Simulation summary

At the r²SCAN level, an extra Al atom in amorphous MgAl2O4 (charge +1, Fermi level at mid-gap, mean over cells' lowest sites) (remark: not checked against measurements; a learned potential made the glass) shows a solution energy with respect to elemental bulk Al of 0.82 eV and a solution energy relative to an isolated Al atom of -2.77 eV. At the RPBE on r²SCAN geometries level, a Ru-on-Ti substitution ($\mathrm{Ru_{Ti}}$) in Ti$_{2}$N (P4$_{2}$/mnm) (remark: not checked against measurements) shows a solution energy of Ru relative to bulk Ru and bulk Ti of 1.84 eV. According to r²SCAN on r²SCAN+rVV10 geometries, one Ne atom in TiO$_{2}$ (amorphous) (lowest-energy interstitial site of one cell, centre 2.58 Å from the nearest pristine host atom, shortest contact with the host Ne···O 2.65 Å) (remark: not checked against measurements; a learned potential made the glass) has a gas insertion energy E$_{ins}$ (w.r.t. the free gas, negative for binding) of 0.09 eV. At the RPBE on r²SCAN geometries level, Ta interstitial in a-Ti$_{47}$N$_{33}$O$_{20}$ (relaxed from the largest voids, site-averaged) (remark: not checked against measurements; a learned potential made the glass) shows a solution energy with respect to elemental bulk Ta of 1.00 eV. According to PBEsol on r²SCAN geometries, Cu interstitial in a-TeO$_{2}$ (charge state 0, averaged over the lowest-energy site in each cell) (remark: not checked against measurements; a learned potential made the glass) has a solution energy with respect to elemental bulk Cu of 1.06 eV and a solution energy relative to an isolated Cu atom of -3.01 eV. According to HSE06 on r²SCAN geometries, normal-density amorphous SiO$_{2}$ prepared by bond switching with a single Ga interstitial (charge state 0, averaged over the lowest-energy site in each cell) (remark: not checked against measurements; the glass is a bond-switching model) has a solution energy relative to an isolated Ga atom of -0.05 eV. At the r²SCAN+rVV10 on r²SCAN geometries level, Sn interstitial in a-Si$_{3}$N$_{4}$ (in charge state +2, E$_{F}$ = (E$_{VBM}$ + E$_{CBM}$)/2, averaged over the most favourable site per cell) (remark: not checked against measurements; a learned potential made the glass; the guest binds to a flaw of the glass in some cells) shows a solution energy with respect to elemental bulk Sn of 2.32 eV and a solution energy relative to an isolated Sn atom of -1.07 eV. At the rev-vdW-DF2 on r²SCAN+rVV10 geometries level, one N2 molecule in hydrogenated amorphous silicon carbon nitride (SiCN:H) with 21 at.% H (model composition Si$_{46}$N$_{32}$C$_{26}$H$_{28}$) (lowest-energy interstitial site of one cell, centre 2.18 Å from the nearest pristine host atom, shortest contact with the host N···H 2.21 Å) (remark: not checked against measurements; the glass is a bond-switching model; for the intact gas, which may also react with the glass) shows a gas insertion energy E$_{ins}$ (w.r.t. the free gas, negative for binding) of 0.25 eV.